crystal of BAs with beryllium doping of 10^18.78 per cm³, thermally annealed at 700 °C following 900 °C growth at anion share 0.5 under hydrogen at 10^−1 bar
functional: VASP (PBEsol with hybrid band edges)
log₁₀ of the free-hole density n_h in cm⁻³: 18.78
log₁₀ of the solubility C_sol in cm⁻³: 19.22
solute supersaturation Δμ: -0.208 eV

orthorhombic silver(I) sulfide (space group Cmcm)
functional: r²SCAN+rVV10
calculated density: 7.09 g/cm3
formation energy ΔE_cp relative to the most competing phases: -46 meV atom⁻¹
atomization energy per atom: 3.25 eV per atom
experiment: Ag2S (P21/c): density 7.32 g/cm³ (293 K), cohesive energy 3.03 eV per atom (heats of formation)

trigonal ZrBrCl (space group P-3m1)
functional: HSE06+D3
calculated band gap: 1.17 eV

W2O2Se5 (space group C2/c), (010) surface
functional: r²SCAN+rVV10
surface energy γ: 0.20 J/m2

SmOs2B2 (space group Fddd)
functional: r2SCAN
calculated density: 12.35 g/cm3
formation energy ΔE_cp relative to the most competing phases: -48 meV atom⁻¹
N(E_F): 0.32 per eV per atom

AcMg2PdSi (space group I4/mmm), (001) surface
functional: r2SCAN
electron work function: 2.51 eV

orthorhombic Nd3CuAl5 (space group Amm2), no spin
functional: r2SCAN
E_f: -0.48 eV per atom

C: diamond with 4 H added, in charge state −1, structure b1f3a4
functional: our DFT code (PBEsol)
energy relative to the starting structure: -5.15 eV